- ZnCu<sub>2</sub>La<sub>2</sub>Ba<sub>2</sub>SiO<sub>10</sub> (Cc, No. 9): r2SCAN V/N 13.8 Å³/atom
- TlBa2TaO6 (Fm-3m): r²SCAN+rVV10 V/N 14.8 Å³/atom
- La<sub>2</sub>NH<sub>3</sub> (P4<sub>2</sub>/mcm, No. 132): HSEsol V/N 16.1 Å³/atom
- CuAu-type BiLi: r2SCAN V/N 23.9 Å³/atom